Calculated properties

| crystal | space group | case | functional | remark | result |
|---|---|---|---|---|---|
| CuPdRhTi | Pmmm | - | HISS | - | DOS within ~0.4 eV of E_F 0.247 states/eV per atom |
| PdPt5Ge2Si | Cm | V_Pt[0] (site 1 of 3), 27-atom host supercell, chemical potentials taken from the elemental phases | N12 | doubtful: it includes the strain energy of another functional's geometry | E_f 1.05 eV |
| PbCs2Ge2Te4 | C2/m | - | r2SCAN meta-GGA | doubtful | electron effective mass m* 0.26 m0 |
| Mg2Ir3Zn6 | - | (100) film, about 9 Å thick (on the ordered crystal's own axes), with In for the outermost Mg | BEEF-vdW | - | work function 4.41 eV |
| NbCo2Ga | Fm-3m | In substituting for Ga, 1 in 8 | DFT (PBEsol) | - | DOS within ~0.4 eV of E_F 0.513 states/eV per atom; near-E_F spin polarization 9.24 %; total spin moment m_s of the cell 15.96 μB; maximum site-projected spin moment 1.013 μB |
| Cu6La2Sr | - | (10-10) slab, approximately 13 Å in thickness, {11-20}-oriented in the parent hexagonal frame, nickel in place of the outermost copper | HSE06 hybrid DFT | - | calculated band-gap energy 0.00 eV |
| Ag5ZrMg4 | P4/mmm | (110) surface plane, 6.8 Å slab | HSE06 hybrid DFT | doubtful | DOS within ~0.2 eV of E_F 0.418 states/eV per atom |
| Hf2In5 | - | (100) film, about 10 Å thick, with Tl for the outermost In | DFT (PBEsol) | - | mean nearest-neighbour distance 2.955 Å; geometric thickness (center to center of the outermost atoms) 9.409 Å; substituent–host nearest-neighbor distance in the film 2.838 Å |